zinc-blende aluminium arsenide (F-43m), arsenic vacancy (V(As)), charge +1, atom: As with 4 Al at 2.45 to 2.49 Å, 4.0 Å from the defect; PBEsol ΔSCF on r2SCAN geometries (remark: such values missed their lab check); As 3d core-level shift relative to the perfect crystal 0.30 eV
diamond (carbon), arsenic–oxygen defect pair (As(C)–O(C)), charge +1, atom: As with 1 O at 1.77 Å and 4 C at 1.78 to 2.20 Å, part of the defect; HSE06 ΔSCF on r2SCAN geometries (remark: such values missed their lab check); ΔEB(As 3d) relative to As_C (q = +1) -0.12 eV